Calculated properties

At the DFT-r2SCAN level, Hf2ZrN4 (Pnma) shows a theoretical density of 10.30 g/cc, an energy relative to competing phases of 58 meV per atom and an E_coh of 7.19 eV per atom. According to DFT-r2SCAN, the neutral point defect V_O in La₄Al₃O₁₀ (#139) has a vacancy-induced change in total magnetic moment of 0.00 Bohr magnetons.